DFT results

1. gas-phase dissociative ionization e⁻ + Al(nPr)Cl2 → AlCl2⁺ + nPr + 2 e⁻: ωB97M-V//ωB97X-D3(BJ) (remark: not checked against measurements) thermochemical onset at 0 K 11.19 eV
2. wurtzite-structure Al0.75Sc0.25N with 8.33% of its cation sites occupied by Y, (0001) film, biaxial strain ε = +1%, one quasi-random cation arrangement in an Al32Sc12Y4N48 cell: GGA-PBEsol (remark: the same calculation in r2SCAN+rVV10 missed its lab check) optical dielectric constant normal to the c-axis 5.50, high-frequency dielectric constant parallel to the c axis 5.78
3. reaction MoCp2* + O* → Mo(cyclo[CCHCHCHCH])(Cp)* + OH* on Mo(110): harmonic transition-state theory on optB88-vdW//rev-vdW-DF2 (remark: the same calculation in rev-vdW-DF2 missed its lab check on barriers) log10 of the forward rate constant in site⁻¹ s⁻¹ at 200 °C and unit coverages -2.5, log10 of the forward rate constant in site⁻¹ s⁻¹ at 300 °C and unit coverages 0.2, log10 of the forward rate constant in site⁻¹ s⁻¹ at 400 °C and unit coverages 2.1, lg(k_rev/s⁻¹) at 300 °C, site-normalised, unit coverages 4.1
4. oxygen vacancy (V_O) in amorphous gallium zinc oxide with Ga:Zn = 1:5: DD-PBE0 + transition-state theory with r2SCAN prefactors (remark: a learned potential made the glass; not checked against measurements) σ(Ea) of the defect diffusivity across samples, q = +2, T = 100–400 °C 0.17 eV